DFT results

(0001) face of β-Si₃N₄ bearing 6.0 NH₂ and 6.0 NH per 100 Å², reaction N-Zr(NEtMe)3* + N2H4 → N-Zr(NEtMe)2(NHNH2)* + HNEtMe (co-reactant's ligand exchange; following N-H* + Zr(NEtMe)4 → N-Zr(NEtMe)3* + HNEtMe; the grafted Zr is bonded to one NH and one NH2 of the surface), lateral cell size 1.50 nm²
functional: HSE06-D3(BJ)//r2SCAN+rVV10
energy of the slab's lowest unoccupied state relative to the vacuum level after reaction and removal of any gas-phase product: -1.06 eV